Simulation summary

An O atom (bonded to 2 Ga; 3.99 Å from the defect) at an O vacancy holding one H (charge -1; as H on metal; the missing O was bonded to 2 Ga and 1 Zn; nearest metals Zn at 1.7 Å, Ga at 1.7 Å, Ga at 2.1 Å, Zn at 3.4 Å and Ga at 3.5 Å) in amorphous oxide of Ga and Zn in the atomic ratio 1:1 was studied in HSE06 on r2SCAN geometries (remark: such values missed their lab check; a learned potential made the glass; metals trap two of the electrons), where its C_Q(¹⁷O) equals -6.34 MHz.